Calculated properties

crystal & space group & theory & shear modulus [GPa] & Young's modulus [GPa] \\
\hline
MnFe3O5 & Cmcm, no. 63 & r2SCAN+U & 64 & 172 \\
NaGaS2 & I-42d, no. 122 & r2SCAN & 13 & 35 \\
ZrSnSe4 & P2/m, no. 10 & r2SCAN & 13 & 33 \\
WAlSi & Fdd2, no. 43 & r2SCAN & 121 & 303 \\
Y3VO6 & Cmc21, no. 36 & r2SCAN+U & 64 & 167 \\
LaMg8Al4 & I4/mmm, no. 139 & r2SCAN & 36 & 88 \\
Ba2Pd & Pnma & PBEsol & 4 & 12 \\
Ca2NCl & R-3m, no. 166 & r2SCAN & 44 & 107 \\
Mg2HgS3 & Cmc21, no. 36 & r2SCAN+rVV10 & 18 & 49 \\
Zr2P3S & P4mm & r2SCAN & 76 & 192 \\
Ru3PdGa4 & Pmmm, no. 47 & r2SCAN+rVV10 & 102 & 264 \\
MgSb2Se4 & R-3m, no. 166 & r2SCAN+rVV10 & 22 & 56 \\
HgCrO4 & Cmcm & r2SCAN & 7 & 21 \\
Sr3AlSb3 & Cmce, no. 64 & r2SCAN+rVV10 & 21 & 54 \\
Li4Mn3Ti5O16 & P1, no. 1 & r2SCAN+U & 60 & 154 \\
nevskite (BiSe) & P-3m1, no. 164 & LDA & 24 & 62 \\